First-principles data

Within r2SCAN+rVV10//rev-vdW-DF2, CH2CH on Mo(111) (remark: the same calculation in rev-vdW-DF2 missed its lab check) is found to have an E_form using CH4 gas and H2 gas as references of 1.38 eV.